Calculations on trigonal ytterbium tantalum oxide YbTa2O6 (P-31m) with r²SCAN yield a heat of formation of -3.23 eV atom⁻¹.
Calculations on tetragonal intermetallic Mg12Ni2Pb3 (I4/mmm) with r²SCAN yield a heat of formation of -0.09 eV atom⁻¹.
Calculations on monoclinic potassium cobalt oxide KCo2O3 (Cc) with r2SCAN+U yield a heat of formation of -1.35 eV atom⁻¹.
With GGA-PBE, we obtain for monoclinic strontium iron nitride Sr2Fe2N3 (C2/c) a heat of formation of -0.58 eV atom⁻¹.